Crystal & Space group & System & Theory & Remark & Result \\
\hline
Cd$_{2}$Hg$_{3}$ZnS$_{6}$ & Cm & - & GAM & - & electron effective mass 0.08 m_e \\
Au$_{3}$SnBi$_{2}$ & I4/mmm & - & HSE12s & - & density of states within about 0.2 eV of the Fermi energy 0.413 states/eV per atom \\
Sn$_{2}$C$_{9}$Si & P3m1 & - & r2SCAN meta-GGA & doubtful: this method may have relaxed the cell to another structure than the given one & density of states within about 0.4 eV of the Fermi energy 0.180 states/eV per atom \\
Mg2CdZn2Se5 & R3m & +1% biaxial strain in the (0001) plane & r2SCAN meta-GGA & - & V/N 25.6 Å^3/atom \\